| Formula | Case | Method | Remark | Valence-band maximum relative to that of the wurtzite phase, aligned at the anions [eV] | CBO with respect to the wurtzite phase (anion-aligned, positive if higher than in wurtzite) [eV] |
|---|---|---|---|---|---|
| layered hexagonal (held flat) AlN with Mg on 12.5% of the cation sites and Zr on 12.5% of the cation sites, with the dopants confined to every second basal plane | stress-free, Al36Mg6Zr6N48 cell | HSE06 on r²SCAN+rVV10 geometries | not checked against measurements | 0.49 | -0.63 |
| rock salt Al0.67Sc0.33N with Hf on 8.33% of the cation sites and C on 8.33% of the anion sites | stress-free, one quasi-random Al28Sc16Hf4C4N44 cell | HSE06 on r²SCAN+rVV10 geometries | not checked against measurements | 0.45 | -1.19 |